(100)-oriented ε-Au3In surface, film thickness 9.4 Å by GGA-PBE (remark: doubtful: it includes the strain energy of another functional's geometry) => surface formation energy 0.71 J/m^2
(010)-oriented BaAg2SnS4 surface [I222, no. 23], film thickness 3.6 Å by WC (remark: doubtful: it includes the strain energy of another functional's geometry) => surface formation energy 0.28 J/m^2
(100)-oriented MnSeO3 surface [Pnma, no. 62], film thickness 9.0 Å by r²SCAN (remark: not the ground state) => surface formation energy 0.57 J/m^2
(11-20)-oriented Cd3Hg2S3Se2 surface [R3m, no. 160], film thickness 8.6 Å by GGA-PBEsol (remark: doubtful: it includes the strain energy of another functional's geometry) => surface formation energy 0.29 J/m^2
YNbO4 [P2/c], (001) surface, 10.6 Å film by GGA-PBE => surface formation energy 0.82 J/m^2
Ni2MnGa [I4/mmm], (100) surface, 7.6 Å film by MACE-MPA-0 (machine-learned potential) => surface formation energy 1.79 J/m^2
(110)-oriented bcc Fe surface [Im-3m, no. 229], film thickness 6.0 Å by PW91 => surface formation energy 2.49 J/m^2; vs lab value: Fe (Im-3m): mean surface energy 1.95 J/m²
(010)-oriented Li4AlTaO6 surface [Amm2, no. 38], film thickness 5.2 Å by SevenNet-0 (machine-learned potential) => surface formation energy 0.48 J/m^2
delta′-NbN [P63/mmc], (10-10) surface, 5.2 Å film by SevenNet-0 (machine-learned potential) => surface formation energy 1.45 J/m^2
(010)-oriented Ba2LaNbO6 surface [C2/m, no. 12], film thickness 9.2 Å by GGA-PBE => surface formation energy 1.03 J/m^2
(100)-oriented Pb2SSe surface [P4/nmm, no. 129], film thickness 8.5 Å by LDA (remark: doubtful: it includes the strain energy of another functional's geometry) => surface formation energy 0.40 J/m^2
LaAsTe [Pnma], (010) surface, 6.2 Å film by PET-OMat-S+D3(BJ) (machine-learned potential) => surface formation energy 1.21 J/m^2
(110)-oriented NaNO2 surface [Imm2, no. 44], film thickness 9.1 Å by revTPSS (remark: doubtful: it includes the strain energy of another functional's geometry) => surface formation energy 0.08 J/m^2
LiIn [Pm-3m], (110) surface, 18.9 Å film by r2SCAN+D4 (remark: doubtful: it includes the strain energy of another functional's geometry) => surface formation energy 0.49 J/m^2
(010)-oriented HfMoP2 surface [Imm2, no. 44], film thickness 5.1 Å by PET-OMat-S (machine-learned potential) => surface formation energy 2.13 J/m^2
(10-10)-oriented MgAl surface [R-3m, no. 166], film thickness 6.2 Å by MS2 (remark: doubtful: it includes the strain energy of another functional's geometry) => surface formation energy 0.81 J/m^2